Calculated properties

* CrIr2 (Pnma): r²SCAN occupation n_3d per Cr atom 5.0, occupied Cr 3d band center relative to the Fermi level -2.25 eV, occupation n_5d per Ir atom 7.8, occupied Ir 5d band center relative to the Fermi level -3.82 eV